First-principles data

Within r2SCAN, WCoB(013) surface [Pnma, no. 62] (spin polarisation off) is found to have an electron work function of 4.75 eV. Within r²SCAN+rVV10, from the optical spectrum, Y15Bi4Mg5AsSe15 [P4/mmm, no. 123] is found to have a free-carrier plasma frequency ωp of 3.80 eV. Within rev-vdW-DF2, Ba3Ir [Cmcm] is found to have a mass density of 6.20 g/cm³, an E_hull (compound itself excluded from the hull) of 34 meV atom⁻¹ and an electronic density of states at the Fermi level N(EF) of 0.84 per eV per atom. B4As3P [I-42m] was studied in r2SCAN, where its modulus of elasticity in shear equals 145 GPa and its modulus of elasticity equals 329 GPa.